Simulation summary

An Au-for-Ir substitution (AuIr) in Ir$_2$TaZr (P4/mmm) (1-in-16 replacement) was studied in rMS-RPBEl, where its density of states within about 0.4 eV of the Fermi level equals 0.725 states/eV per atom.